DFT results

At the DFT-PBEsol level, Sn3PbS3Se [Pmmm] (remark: doubtful: the cell and its end members may not have kept one structure) shows a mixing energy relative to Pb4S3Se and Sn4S3Se in the Pmmm structure of -0.337 meV atom⁻¹.
At the MS-PBEl level, Sn2Pb2S3Se [Pmmm] (remark: doubtful: the cell and its end members may not have kept one structure) shows a mixing energy relative to Pb4S3Se and Sn4S3Se in the Pmmm structure of 11.40 meV atom⁻¹.